Y3Ag4Zn2 (Amm2) | r²SCAN | CIELAB lightness L* 81 | a* -6 | CIE b* 2 | chroma C* 6
BaLaMn2Se5 (P4/mmm) | r2SCAN+rVV10 | CIELAB lightness L* 60 | a* -2 | CIE b* -7 | chroma C* 7
SrCa2Ga2Al2 (R-3m) | r²SCAN | CIELAB lightness L* 83 | a* -2 | CIE b* 5 | chroma C* 6
Ba2Pd3As (Pmm2) | r²SCAN | CIELAB lightness L* 73 | a* 0.00 | CIE b* 1 | chroma C* 1
W2Si (Fddd) | r²SCAN | CIELAB lightness L* 77 | a* 2 | CIE b* 3 | chroma C* 4
Sc3Nb (I4/mmm) | r²SCAN | CIELAB lightness L* 79 | a* 4 | CIE b* 0.00 | chroma C* 4
BaPd2As2 (I4/mmm) | r²SCAN | CIELAB lightness L* 71 | a* 0.00 | CIE b* 7 | chroma C* 7
ErRhSn (P-62m) | r²SCAN | CIELAB lightness L* 74 | a* -3 | CIE b* 0.00 | chroma C* 3
Pd8In2P (P4/mmm) | r²SCAN | CIELAB lightness L* 84 | a* 0.00 | CIE b* 6 | chroma C* 6
YPtAuZn (R3m) | r²SCAN | CIELAB lightness L* 80 | a* 6 | CIE b* 10 | chroma C* 12
Rh2SnSb (Pmn21) | r²SCAN | CIELAB lightness L* 77 | a* 0.00 | CIE b* 5 | chroma C* 5
Ca3Ni4Cu4 (I-43m) | r²SCAN | CIELAB lightness L* 81 | a* 2 | CIE b* 2 | chroma C* 2